First-principles data

We ran PBE on a Ge dopant on an Al site (next to 4 As) in tetragonal Al3As2Sb (I-4m2, no. 119) (substituted fraction x = 1/15) (remark: doubtful: the moment doesn't fit the electron count, so bands are partly filled on this k-mesh) and found that its total magnetic moment per cell is 0.631 μB and its maximum spin magnetic moment on a single atom is 0.100 μB.
When an Ag dopant on a Si site in orthorhombic GeO4Si (Cmmm, no. 65) (substituted fraction x = 1/4) is calculated with PBE+D3 (remark: doubtful), the total magnetic moment per cell is 0.500 μB and the maximum spin magnetic moment on a single atom is 0.168 μB.